DFT results

compound & space group & functional & result \\
\hline
Gd2MgO2Se2 & R-3m & DFT-r2SCAN & density 6.69 g/cm³; cohesive energy 5.73 eV/atom \\
Rb$_{2}$Ga$_{2}$O(BO$_{3}$)$_{2}$ & P2$_{1}$/c & DFT-r2SCAN & shear modulus 16 GPa; Young's modulus 42 GPa \\
Sc$_{7}$IrBr$_{12}$ (11$\bar{2}$0) & R$\bar{3}$ & r2SCAN+rVV10 & adsorption energy of CO by the try's functional -0.65 eV; length of the adsorbed CO's bond 1.129 Å \\
L21 Ni$_{2}$MnIn (331) & - & DFT-r2SCAN & surface energy 1.59 J/m² \\
BeF2 & Cm & r2SCAN+rVV10 & net magnetic moment 0.00 μB per atom \\
AgTi3Se6 & P-31m & DFT-HSE06 & theoretical band gap 0.31 eV \\
4H-InN & - & r2SCAN+rVV10 & shear modulus 55 GPa; Young's modulus 146 GPa \\
BaSrCeO$_{4}$ & Pnma & DFT-HSE06 & theoretical least direct gap 3.47 eV \\
Hf$_{5}$In$_{7}$Ga$_{5}$Sn$_{3}$ & F222 & DFT (LDA) & density 10.31 g/cm³; energy above competing phases 61 meV/atom; states at Fermi level 0.24 per eV per atom \\
Ba4Sb2O & Pcca & DFT-r2SCAN & net magnetic moment 0.00 μB per atom \\
InIrO$_{4}$ & P2$_{1}$/c & DFT-r2SCAN & bulk modulus 205 GPa \\
Rb$_{2}$CoWTe$_{2}$O$_{12}$ & C2/m & r2SCAN+U & largest atomic moment 0.95 μB; magnetisation 0.00 T; lead of parallel spins over the best other order -1 meV per magnetic atom \\
In$_{2}$Se$_{7}$ & P2$_{1}$2$_{1}$2$_{1}$ & r2SCAN+rVV10 & formation energy -0.31 eV per atom \\
Sr6CdZr(BO3)6 & R-3 & DFT-r2SCAN & formation energy -2.99 eV per atom \\
Ba$_{2}$RhPd (100) & Cm & DFT-r2SCAN & surface energy 0.53 J/m² \\
Cu$_{2}$WMoO$_{8}$ & P$\bar{1}$ & DFT-r2SCAN & density 6.65 g/cm³; energy above competing phases 2 meV/atom; cohesive energy 5.40 eV/atom \\